DFT results

Within RPBE, Mo3Be2 (space group P4/mbm, No. 127) (slab: large) (remark: +2.37 eV and +2.35 eV on other faces) is found to have an adsorption energy of C less that of O by RPBE of 2.73 eV.